Within rev-vdW-DF2, adsorbed NH3 on Rh(211) with preadsorbed NH at 9.4 per nm² (cell cross-section 1.07 nm^2) (remark: this method missed its lab check on clean surfaces; it binds differently on the clean surface) is found to have an adsorption energy difference from the bare surface (positive if weaker) of 0.68 eV.
Within HSE06 hybrid DFT, interstitial W in zinc-blende GaAs (space group F-43m) (charge +1, spin 1/2, about C3v symmetry, nucleus: As with 4 Ga at 2.37 to 2.46 Å, 5.11 Å from the atom with the most spin) is found to have a ⁷⁵As NQCC of 45.1 MHz, an EFG asymmetry parameter η of 0.00, an atomic spin population (Voronoi partitioning) of 0.031 electrons, an integrated s spin density inside the atomic PAW sphere of 0.003 electrons and a p contribution to the site's PAW-sphere spin magnetisation of 0.018 electrons.
A Mo atom (bonded to 6 F, and to 2 O of the surface) of intact adsorbed MoF6 on hydroxylated monoclinic HfO2(-111), with 2.3 terminal OH, 2.3 bridging OH and 2.3 H2O per nm² (coverage 0.76 per nm²) was studied in r2SCAN on r2SCAN+rVV10 geometries (remark: a bond of the surface opens; less sure, as electrons probably drifted into a level that the hole pulls down), where its net Bader charge of the core-ionized molybdenum atom, core-hole charge included equals 2.70 e and its Bader electrons gained by the adsorbate upon core-hole creation (overestimates the charge transfer) equals 0.82.
Within r2SCAN meta-GGA, a Ga atom (bonded to 5 O and 1 H; to 5 O without the defect; 1.83 Å from the defect) at interstitial H (charge -1; as H on metal; nearest metals Zn at 1.6 Å, Ga at 1.8 Å, Ga at 2.4 Å, Ga at 2.8 Å and Ga at 2.9 Å) in a-InGaZnO (In:Ga:Zn = 1:4:1) (remark: such values missed their lab check; a learned potential made the glass; usually not the lowest form at this charge; includes a lasting rearrangement of the glass) is found to have a ⁷¹Ga quadrupole coupling constant (C_Q) of -11.0 MHz and an EFG asymmetry parameter η of 0.52.
Within ωB97M-V/C-PCM//B3LYP-D4, aqueous Si-N acid hydrolysis of Si(NH2)2(OH)-NHSiH3 (SiN cluster model) with H3O⁺ (4 extra explicit H2O, [etchant] = 1 M, second alternative to the lowest path found, associative) (remark: this method missed its lab check; ωB97M-V's Si-N barriers are far below those from measured etch rates) is found to have an overall free-energy barrier ΔG‡ (25 °C, largest climb from the reactants or any earlier minimum) of 86.7 kJ/mol.
Within DFT (PBEsol), the band of the rock of CH3 bonded to Si (mixed with the antisymmetric Si-C stretch of CH3 bonded to Si; the 2nd highest in wavenumber of 3 such; 2 modes per cell) at the reacting site before the step O-SiMe3* + ZrCl4 → O-ZrCl3* + SiMe3Cl (earlier: SiMe3(NMe2) binds at O-H and loses NMe2 as HNMe2) on hydroxylated α-cristobalite SiO2(101) (single silanols, 4.9 OH/nm²) (supercell cross-section 1.6 nm²) (remark: such values missed their lab check in r2SCAN+rVV10) is found to have a mean harmonic wavenumber weighted by IR intensity of 740 1/cm.
Within ωB97M-V/C-PCM//B3LYP-D4, the aqueous cleavage of the Zn-Se bond of Zn(OH)(H2O)2-SeH (a cluster model of ZnSe) by HCl (3 further explicit waters, etchant at 1 mol/L, its parts already together, a path on which the metal first binds the new group) (remark: this method missed its lab check; includes the metal's uptake of water; the metal may hold too few waters) is found to have a Gibbs free energy of association of the separated reactants into the reactant complex at 25 °C of -76.1 kJ/mol, a ΔG‡(TS1) vs. separated reactants (Zn–Cl formation, 25 °C) of -64.7 kJ/mol, a free energy at 25 °C of the intermediate with the bond unbroken and a new non-aqua ligand on the metal centre, relative to the isolated reactants of -92.3 kJ/mol, a Gibbs free energy of TS2 (Zn–Se bond cleavage) relative to the separated reactants at 25 °C of -33.0 kJ/mol and a relative free energy of the product complex (PC) at 25 °C, with the sum of the isolated reactants set to zero of -52.2 kJ/mol.
Within ωB97M-V/SMD//B3LYP-D4, the second transition state in the aqueous cleavage of the Zr-O bond of Zr(OSiH3)2(OH)-OSiH3 (a cluster model of a silicate of Zr) by HF2⁻ (3 further explicit waters, etchant at 1 mol/L, a path on which the metal first binds the new group; at this point: Zr-F forms and Zr-O breaks) is found to have a Zr-O Wiberg bond order (bond to the leaving group) of 0.72, an IAO partial charge of the central Zr of 1.74 e, an IAO charge on the leaving O of -0.97 e and a forming-bond Zr–F Wiberg index of 0.16.
a lone W adatom on the Ru-alloyed Mo(110) surface, with Ru in 25% of top-layer sites was studied in r2SCAN+rVV10 (remark: not checked against measurements; the added element's arrangement is assumed), where its Ed (hopping, easiest direction) equals 1.179 eV and its adatom–surface atom exchange barrier, Eex equals 1.716 eV.
An ordered monolayer of the thiol C11H22S (R-SH → RS* + H*, R = undec-10-enyl, H* on a surface anion) on (-111) face of bare monoclinic ZrO2 (packing density 2.25 molecules/nm², 1 per supercell) was studied in rev-vdW-DF2 (remark: this kind of calculation missed its lab check; such changes were mostly too negative), where its coating-induced vacuum level shift without band bending equals -0.67 eV.
Within DD-r2SCAN, the fluorine–phosphorus complex (F_O–P_Si) in zircon-type hafnium(IV) silicate (most favourable atomic arrangement for each defect charge) (remark: not checked against measurements) is found to have a transition level ε(0/4-) measured from the VBM of 7.14 eV, a pressure coefficient of ε(0/-4) − EV of 23 meV/GPa and a pressure coefficient of the energy separation from the (0/-4) level up to the CBM of 2 meV/GPa.
An O atom (bonded to 3 Ga at 1.85 to 1.88 Å) (the lower in coupling of 2 such) in glassy Ga2O3 (defect-free, melt-quenched sample 8) was studied in r2SCAN meta-GGA (remark: such values missed their lab check; a learned potential made the glass), where its ¹⁷O C_Q equals 4.89 MHz and its EFG asymmetry parameter η equals 0.10.
an additional Br atom in a-WSi2 (in one cell, at the most stable site, with nearby atoms W 2.48, W 2.52, Si 2.81, Si 2.81 Å away) was studied in r2SCAN meta-GGA (remark: a most stable site has a host atom moved to another place, and a lower one may have been missed; a learned potential made the glass), where its Bader charge on Br equals -0.53 e, its estimated partial volume per Br atom equals 19.1 Å3 and its max. displacement u_max of the host atoms (reached by Si) equals 2.32 angstrom.
the splitting of CHCHCCHCHCC* into CHCHCCHCH* and C2* on the NiAl(100) surface with aluminum as the outermost layer was studied in harmonic transition-state theory on r2SCAN+rVV10//rev-vdW-DF2 (remark: the same calculation in rev-vdW-DF2 missed its lab check on barriers), where its log10 kf(200 °C) in s⁻¹ equals 0.3, its log10 kf(300 °C) in s⁻¹ equals 2.6, its log10 kf(400 °C) in s⁻¹ equals 4.3 and its log10 of the backward rate constant in site⁻¹ s⁻¹ at 300 °C and unit coverages equals 0.2.
Within PBEsol ΔSCF on HSE06 geometries, an O atom (bonded to 1 Al at 1.76 Å and 2 In at 2.06 to 2.09 Å; 2.9 Å from the defect's centre; 2.2 Å into the amorphous In3GaZn2O8 from the interface) at an O vacancy with added S (charge 0; 0.4 Å into the amorphous Al2O3 from the interface) in a stack of a-Al2O3/a-In3GaZn2O8 stack (remark: atoms' shifts narrowly missed their lab check; one small model of the interface; includes a wider rearrangement of the stack) is found to have a XPS binding-energy shift of O 1s from the same atom's defect-free value of 0.45 eV, an initial-state term of ΔEB(O 1s) relative to the same atom in the defect-free model of 0.61 eV and a core-hole screening contribution to the O 1s shift with respect to the same atom in the absence of the defect of -0.16 eV.
the gas-phase insertion Si(CH3)4 + SiCl2 → CH3Si(CH3)2SiCl2CH3 was studied in CCSD(T)//ωB97X-D3(BJ) (remark: the same calculation in ωB97M-V missed its lab check on activation energies), where its singlet TS enthalpy relative to isolated reactants (T = 298 K) equals 110.2 kJ/mol.
An O atom (bonded to 4 In; 1.74 Å from the defect) at interstitial H (charge +1; as a hydroxyl; nearest metals In at 2.6 Å, In at 2.6 Å, In at 2.6 Å, In at 2.7 Å and In at 2.8 Å) in glassy In2O3 was studied in r2SCAN meta-GGA (remark: not checked against measurements; a learned potential made the glass; without the cell's charged background, about 0.2 eV higher per unit of positive charge; with the core hole its sign may differ), where its initial-state O 1s binding energy relative to the average for oxygen in the defect-free film equals 0.39 eV and its initial-state contribution to the O 1s binding energy shift, referenced to the same atom with no defect present equals 0.42 eV.
Within r2SCAN meta-GGA, phosphorus diffusion along the (11-23)[1-100] symmetric tilt grain boundary in hexagonal close-packed ruthenium (remark: this method missed its lab check) is found to have a Q along [1-100] (formation + migration) of 0.95 eV, a Q along [11-2-2] (formation + migration) of 1.94 eV, an activation energy difference relative to bulk diffusion, along the easiest direction of -2.67 eV and a Qgb − Qv + E_seg (minimum over directions, E_seg < 0 for segregation) of -4.38 eV.
Within ωB97M-V/SMD//B3LYP-D4, the aqueous reaction NH2OH + H16OSi10 (SMILES O[Si]12[SiH2][SiH]3[SiH2][SiH]([SiH2][SiH]([SiH2]3)[SiH2]1)[SiH2]2) → H19NO2Si10 (SMILES NO[Si]1(O)[SiH2][SiH]2[SiH2][SiH]([SiH3])[SiH2][SiH]([SiH2]2)[SiH2]1) (undissociated molecules at 1 mol/L in pure water, no explicit solvent) (remark: checked against only a few measurements) is found to have a change in Gibbs energy on reaction at 25 °C of -50.4 kJ/mol and a ΔE_elec of reaction of -85.5 kJ/mol.
Int2 of Si-N bond breaking in SiF3-N(CH3)SiH3 by HF/H3O⁺ in aqueous solution (cluster model of SiCN) (3 further explicit waters, etchant at 1 mol/L, its parts already together, associative path; at this point: adduct) was studied in ωB97M-V/SMD//B3LYP-D4, where its Si-N Wiberg bond order (bond to the leaving group) equals 0.47, its IAO partial charge of the central Si equals 2.05 e and its IAO charge on the leaving N equals -0.80 e.
Lanthanum incorporated on the indium sublattice (La_In) in hexagonal indium mononitride (neutral defects, 1 × 10²⁰ cm⁻³, directionally averaged) was studied in r2SCAN + T-matrix and Boltzmann transport (remark: this method missed its lab check), where its lattice thermal conductivity κL at 300 K in the mass-only approximation for defect scattering equals 108 W/(m K) and its κL (300 K, defect IFC perturbation only) equals 72.6 W/(m K).
Within binary-encounter-Bethe (BEB) theory on G0W0 levels//ωB97X-D3(BJ), gaseous MoEt (name: ethylmolybdenum) (remark: not checked against measurements) is found to have an electron-impact TICS at 8 eV of 0.158 Å², an electron-impact TICS at 10 eV of 1.34 Å², an electron-impact TICS at 12 eV of 2.61 Å², an electron-impact TICS at 15 eV of 4.69 Å², an electron-impact TICS at 20 eV of 7.78 Å² and an electron-impact TICS at 30 eV of 11.5 Å².
(100) cleavage of potassium metatantalate (space group Pm-3m) (cubic perovskite structure, cleaved across a 2.00 Å interlayer gap, exposing an K,O layer on one surface and an Ta,O layer on the opposite surface) was studied in r2SCAN+rVV10 on r2SCAN geometries (remark: not checked against measurements), where its critical stress σc for rigid cleavage, estimated at the r²SCAN peak-stress opening equals 29.8 GPa.
Within r2SCAN meta-GGA, an O atom (bonded to 1 In and 3 Zn; 3.30 Å from the defect) at an O vacancy holding two H (charge 0; as two H on metals; the missing O was bonded to 1 In and 3 Zn; nearest metals Zn at 1.9 Å, Zn at 2.0 Å, In at 2.1 Å, Zn at 2.7 Å and Zn at 2.9 Å) in amorphous indium-zinc oxide (1:2 In:Zn) (remark: not checked against measurements; a learned potential made the glass; with the core hole its sign may differ) is found to have an initial-state O 1s binding energy relative to the average for oxygen in the defect-free film of -0.44 eV and an initial-state contribution to the O 1s binding energy shift, referenced to the same atom with no defect present of -0.07 eV.